| formula | symmetry | theory | mean sound velocity (Debye average) [km/s] | max. P-wave velocity V_P over all directions [km/s] | lowest elastic wave velocity along any direction [km/s] | polycrystalline acoustic impedance [MRayl] | minimum lattice thermal conductivity at 300 K (Cahill model) [W m⁻¹ K⁻¹] |
|---|---|---|---|---|---|---|---|
| chalcopyrite GeMgP2 | - | DFT (r2SCAN) | 3.78 | 6.72 | 2.58 | 18.8 | 0.82 |
| Ba2VO4 | P21/c | r²SCAN+U | 2.75 | 5.22 | 2.07 | 24.5 | 0.73 |
| scheelite-type NaTcO4 | I41/a | DFT (r2SCAN) | 2.33 | 3.89 | 1.94 | 14.3 | 0.73 |
| Ca4HfO6 | R-3c | DFT (r2SCAN) | 3.37 | 7.56 | 2.29 | 27.9 | 1.02 |